Compound  Space group  Method  Density [g/cm³]  Mean distance to the nearest neighbour [Å]  Lattice constant a [Å]  Lattice constant c [Å]  Mean distance from the Nb site to its 6 nearest neighbours [Å]
NbSeTe  P-6m2  PBE+D3(BJ)  7.138  2.695  3.498  13.15  2.695